DFT results

## Ti2NbIn (Fm-3m, no. 225), Pb-on-In substitution, substituted fraction x = 1/8
rMS-RPBEl results
remark: doubtful: it includes the strain energy of another functional's geometry
energy of substitution: 0.26 eV